Computed values

We ran r2SCAN+rVV10 on BeAs<sub>2</sub> (space group No. 15) and found that its crystal density is 4.70 g cm⁻³, its energy above the convex hull of competing phases is -143 meV per atom and its E<sub>coh</sub> is 3.57 eV atom⁻¹.

We ran r2SCAN+U on K<sub>12</sub>Fe<sub>24</sub>O<sub>41</sub> (space group No. 164) and found that its crystal density is 4.21 g cm⁻³ and its energy above the convex hull of competing phases is 29 meV per atom.

When Y2MgGe2 (space group P4/mbm) is calculated with GGA-PBE, the crystal density is 5.12 g cm⁻³, the energy above the convex hull of competing phases is -45 meV per atom, the E<sub>coh</sub> is 4.27 eV atom⁻¹ and the total DOS at the Fermi energy is 0.30 per eV per atom.

When chalcopyrite NaPN<sub>2</sub> is calculated with r2SCAN+rVV10, the crystal density is 3.20 g cm⁻³, the energy above the convex hull of competing phases is -230 meV per atom and the E<sub>coh</sub> is 4.42 eV atom⁻¹.

When Cs<sub>2</sub>HgMnCl<sub>6</sub> (space group No. 225) is calculated with r2SCAN+U, the crystal density is 4.28 g cm⁻³.

We ran r²SCAN on SrLaTiO<sub>4</sub> (space group No. 107) and found that its crystal density is 5.83 g cm⁻³, its energy above the convex hull of competing phases is 31 meV per atom, its E<sub>coh</sub> is 6.48 eV atom⁻¹ and its total DOS at the Fermi energy is 0.27 per eV per atom.

When ZnRh<sub>2</sub>O<sub>4</sub> (space group No. 227) is calculated with r²SCAN, the crystal density is 7.20 g cm⁻³, the energy above the convex hull of competing phases is -39 meV per atom and the E<sub>coh</sub> is 4.53 eV atom⁻¹.

We ran r2SCAN+rVV10 on LiHo(CN2)2 (space group Pbcn) and found that its crystal density is 4.15 g cm⁻³ and its energy above the convex hull of competing phases is 18 meV per atom.

When Li2(HF2)F (space group R-3m) is calculated with GGA-PBE, the crystal density is 2.31 g cm⁻³ and the E<sub>coh</sub> is 4.02 eV atom⁻¹.

We ran r²SCAN on Ir2MnAl (space group R-3m) and found that its crystal density is 14.14 g cm⁻³, its energy above the convex hull of competing phases is 6 meV per atom, its E<sub>coh</sub> is 6.03 eV atom⁻¹ and its total DOS at the Fermi energy is 0.23 per eV per atom.

When CsPb (space group No. 86) is calculated with r²SCAN, the crystal density is 4.50 g cm⁻³ and the E<sub>coh</sub> is 1.97 eV atom⁻¹.

When NbV3O6 (space group P21) is calculated with r2SCAN+U, the crystal density is 5.26 g cm⁻³ and the energy above the convex hull of competing phases is 34 meV per atom.